{"compound": "monoclinic ZrO2(-111) hydroxylated to 4.5 bridged OH groups/nm²", "system": "surface Zr atom (bonded to 6 O, and to O of the adsorbate; 1.3 Å below the adsorbate-free surface's top heavy atom) beside intact adsorbed MeSO3H, surface coverage 0.75 nm⁻²", "method": "r²SCAN on r²SCAN+rVV10 geometries", "remark": "at best metastable, as a reacted form is lower; a bond of the surface opens", "net Bader charge of the zirconium atom in the ground state [e]": 2.68, "Bader charge on Zr in the core-hole state, including the charge of the hole [e]": 2.72}